DFT results

With HSE06, we obtain for Hf4NbN4 (I4/m) a formation energy of -1.56 eV/atom.
Calculations on Ti2N2O (Cmc21) with MS0 yield a formation energy of -1.95 eV/atom.
With MACE-MPA-0 (machine-learned potential), we obtain for Nb2Ir3Ru3 (P-3m1) a formation energy of -0.37 eV/atom.
When TaC (Fm-3m) is measured, the formation enthalpy is -142 kJ/mol (298 K). Calculations on orthorhombic tantalum carbide TaC (Cmcm, no. 63) with AM05 (remark: doubtful: it includes the strain energy of another functional's geometry) yield a formation energy of -0.26 eV/atom.
With RPA@r2SCAN, we obtain for cubic NaSrTiNbO6 (F-43m, no. 216) a formation energy of -3.01 eV/atom.
Calculations on rhombohedral aluminum tin iodide Al2SnI6 (R3, no. 146) with rev-vdW-DF2 yield a formation energy of -0.85 eV/atom.
Calculations on tetragonal Lu3O4Br (P4/mmm, no. 123) with MACE-MPA-0 (machine-learned potential) yield a formation energy of -3.44 eV/atom.
Calculations on monoclinic niobium titanium oxide Nb2TiO6 (C2/c, no. 15) with GGA-PBEsol yield a formation energy of -2.80 eV/atom.
Calculations on GaB3NP3 (Pm) with r²SCAN yield a formation energy of -0.11 eV/atom.
Calculations on trigonal magnesium lead tin sulfide Mg2Pb3SnS6 (P3m1, no. 156) with PET-OMAD-S (machine-learned potential) yield a formation energy of -0.81 eV/atom.
With TPSS, we obtain for trigonal NbSi2O6 (P-31m, no. 162) (remark: doubtful: it includes the strain energy of another functional's geometry) a formation energy of -2.58 eV/atom.
With r²SCAN, we obtain for CaPt4In2Sn (R-3m) (remark: doubtful: it includes the strain energy of another functional's geometry) a formation energy of -0.58 eV/atom.
Calculations on Mg2Pt4B (Cmmm) with r²SCAN yield a formation energy of -0.64 eV/atom.
Calculations on tetragonal Ag2TcFCl5 (I4mm, no. 107) with WC (remark: doubtful: it includes the strain energy of another functional's geometry) yield a formation energy of -0.72 eV/atom.
Calculations on CoFe2Si (Fm-3m) with r²SCAN (remark: doubtful) yield a formation energy of -0.16 eV/atom.
Calculations on trigonal niobium tungsten molybdenum sulfide NbWMoS6 (P3m1, no. 156) with r2SCAN+D3(BJ) yield a formation energy of -1.10 eV/atom.
Calculations on monoclinic AuSn2Bi intermetallic (P21/m, no. 11) with r²SCAN (remark: doubtful: it includes the strain energy of another functional's geometry) yield a formation energy of 0.07 eV/atom.
Calculations on rhombohedral Zn2HfSiO6 (R3, no. 146) with HSE06 (remark: doubtful: it includes the strain energy of another functional's geometry) yield a formation energy of -2.47 eV/atom.
With HSE06, we obtain for orthorhombic Y3Ni3Sn intermetallic (Cmcm, no. 63) (remark: doubtful: it includes the strain energy of another functional's geometry) a formation energy of -0.55 eV/atom.
Calculations on hexagonal scandium niobium nitride ScNbN2 (P-6m2, no. 187) with LDA (remark: doubtful: it includes the strain energy of another functional's geometry) yield a formation energy of -1.86 eV/atom.
Calculations on orthorhombic Ru6Rh6CuNi3 intermetallic (Fmm2, no. 42) with BEEF-vdW (remark: doubtful: it includes the strain energy of another functional's geometry) yield a formation energy of 0.10 eV/atom.
With r²SCAN, we obtain for TlTe2 (C2/m) a formation energy of -0.11 eV/atom.
Calculations on hexagonal InNi5 intermetallic (P-62m, no. 189) with r²SCAN (remark: doubtful: it includes the strain energy of another functional's geometry) yield a formation energy of 0.01 eV/atom.
With r²SCAN, we obtain for Ir2Bi5O12 (C2/m) (remark: doubtful: it includes the strain energy of another functional's geometry) a formation energy of -1.11 eV/atom.
Calculations on trigonal Fe5RhPt2 intermetallic (P3m1, no. 156) with r²SCAN (remark: doubtful: it includes the strain energy of another functional's geometry) yield a formation energy of 0.01 eV/atom.
Calculations on cubic calcium ruthenium bismuth oxide Ca2RuBiO6 (Fm-3m, no. 225) with r²SCAN yield a formation energy of -1.83 eV/atom.
With GGA-PBEsol, we obtain for tetragonal La10Ag8ZnCu intermetallic (I4/mmm, no. 139) a formation energy of -0.21 eV/atom.
Calculations on hexagonal lithium niobium vanadium sulfide Li2NbVS4 (P-6m2, no. 187) with GGA-PBEsol yield a formation energy of -1.34 eV/atom.
With LDA, we obtain for monoclinic yttrium aluminum tantalum oxide Y3Al3Ta2O14 (C2, no. 5) (remark: doubtful: it includes the strain energy of another functional's geometry) a formation energy of -3.40 eV/atom.
Calculations on monoclinic Sn2TiS4Se2 (C2/m, no. 12) with PET-OMAD-S (machine-learned potential) (remark: doubtful: it includes the strain energy of another functional's geometry) yield a formation energy of -0.64 eV/atom.
With MACE-MPA-0 (machine-learned potential), we obtain for trigonal Nb3Ru2Mo4 intermetallic (P-3m1, no. 164) a formation energy of 0.00 eV/atom.
Calculations on monoclinic cadmium lanthanum gold telluride Cd2LaAuTe4 (P2/m, no. 10) with GGA-PBEsol yield a formation energy of -0.51 eV/atom.